Calculated properties

* OSiO adsorbed on Co/Si-terminated CoSi(100): optB88-vdW//rev-vdW-DF2 (remark: the same calculation in rev-vdW-DF2 missed its lab check) formation energy taking H$_{2}$O(g), SiH$_{4}$(g) and H$_{2}$(g) as reference states -2.30 eV